Compound; Space group; Method; ρ [g/cm^3]; Formation energy ΔE_cp relative to the most competing phases [meV per atom]; Atomization energy per atom [eV per atom]
TlBaYSi3O9; P-1; r2SCAN; 5.07; 2; 6.26